Calculated properties

According to RPBE ΔSCF on r2SCAN+rVV10 geometries, a surface Cu atom (bonded to 9 Cu, and to N of the adsorbate; 0.2 Å above the adsorbate-free surface's top heavy atom) beside intact adsorbed imidazole on pristine copper (111) substrate (coverage 1.14 per nm²) (remark: its lab check passed, but had no case like this) has a Cu 2p3/2 core-electron binding energy (CEBE) from EF on a scale anchored to one measured line of 932.58 eV and a Cu 2p3/2 CLS relative to the substrate component of -0.23 eV.